Computed values

| Crystal | Space group | Functional | Result | measured |
|---|---|---|---|---|
| As2TeSe2 | No. 160 | r2SCAN+SOC | r2SCAN+SOC band gap 0.50 eV | As2TeSe2 (amorphous): optical gap 1.01 eV (optical absorption edge) |
| CaYAgS3 | No. 12 | r2SCAN shifted to the HSE06 gap | calculated offset of the absorption onset above the band gap 0.96 eV; direct optical absorption onset E_onset at 10 μm⁻¹ 3.51 eV; direct absorption coefficient at 589 nm 0.050 per μm; limiting efficiency of a 0.5-micrometre-thick solar cell based on the direct absorption spectrum 8.6 % | - |
| BaAu6Sb4 | No. 174 | r²SCAN | ε″ (interband, 0.5 eV) 84; ε″ (interband, 0.75 eV) 46; ε″ (interband, 1 eV) 45; ε″ (interband, 1.25 eV) 37; ε″ (interband, 1.5 eV) 27; ε″ (interband, 2 eV) 22 | - |
| Cu3Fe4(PO4)6 | No. 2 | HSE06 | max abs(m) in Fe atomic spheres 4.00 Bohr magnetons; max abs(m) in Cu atomic spheres 0.82 Bohr magnetons; max abs(m) in O atomic spheres 0.13 Bohr magnetons | - |